ZnMgLi2Rb2Se4 in C222 was studied in r2SCAN, where its εs equals 8.9.
Within r2SCAN, Ca2Cs2SbAs in P4mm is found to have an εs of 10.9.
Within PBEsol, Zn2TiPbO6 in R3 is found to have an εs of 31.4.
ilmenite SnCdO3 in R-3 was studied in r2SCAN+D3(BJ), where its εs equals 11.3.